Calculated properties

Crystal  System  Method  Remark  Continuum solvation part of the Gibbs energy barrier at 25 °C [kJ/mol]  Zero-point part of the Gibbs energy barrier at 25 °C [kJ/mol]  Thermal enthalpy part of the Gibbs energy barrier at 25 °C [kJ/mol]  Entropic (-TΔS) part of the Gibbs energy barrier at 25 °C [kJ/mol]
aqueous cleavage of the Ga-O bond of Ga(OH)2(H2O)-OSn(OH)3 (a cluster model of an oxide of In, Ga, Zn or Sn, such as IGZO or ITO) by H2O2 (keeping its O-O bond)  with 3 extra explicit water molecules and 1 M etchant, route where the new group first attaches to the metal  ωB97M-V/SMD//B3LYP-D4  this method missed its lab check; the metal has fewer neighbors than in many solids, so may react far more easily than its film; the metal may hold too few waters; ωB97M-V's barriers on metals are below measured ones; forms with a further bridge, which can be much lower, were left out  -25.4  -4.2  -0.4  -0.1